DFT results

CsTiF3 (P-6m2) by r2SCAN => total magnetic moment per atom 0.0 μB per atom
PbAuInO5 (P4212) by r2SCAN+rVV10 => formation energy from the elements -1.0 eV atom⁻¹